Be diffusion along the coincidence interface of Rh(111) with O-terminated α-quartz SiO2(0001), matched at 13:4 surface cells, rotated by 13.9°, SiO2 strained by -1.5% and -1.5% by DFT-PBEsol (remark: the same calculation in r2SCAN missed its lab check; an idealized interface) → energy penalty for substitutional occupancy by Be relative to its most stable state there 1.23 eV, relative energy of the Be interstitial or interstitialcy, referenced to the most stable Be state there 0.00 eV